Simulation summary

We ran DFT (r2SCAN) on the (21-30) face of hexagonal Hf3Ta2Ge3 (space group P63/mcm) and found that its surface energy per unit area is 2.3 J/m2. When cubic Mg3CdTe4 (space group P-43m) is calculated with r2SCAN+rVV10, the incompressibility is 40 GPa. We ran DFT (r2SCAN) on orthorhombic Y4C5 (space group Pmc21) and found that its incompressibility is 107 GPa. We ran r2SCAN+rVV10 on monoclinic Bi4Te5Se (space group C2/m) and found that its elongation of the Wulff shape is 1.22, its flatness of the Wulff construction is 1.44, its largest {hkl} Wulff area fraction is 36 %, its mean surface energy of the equilibrium morphology is 0.301 J/m2, its formation energy of a 5 nm nanoparticle is -0.117 eV/atom and its sphericity of the Wulff shape is 0.88. When monoclinic AgSbTe (space group C2/m) is calculated with r2SCANh, the ΔE_f is -0.1 eV/atom. When orthorhombic CoGeAs (space group Pmn21) is calculated with DFT (r2SCAN), the volume per atom is 15 Å^3/atom. We ran DFT (r2SCAN) on the (211) face of CsCl-type ScAl and found that its surface energy per unit area is 1.5 J/m2. When Pd7Au5 (space group P4/mmm) (no spin) is calculated with DFT (r2SCAN), the mass per unit volume is 14.99 g/cc, the energy of cohesion is 3.89 eV/atom and the DOS at E_F is 0.82 per eV per atom.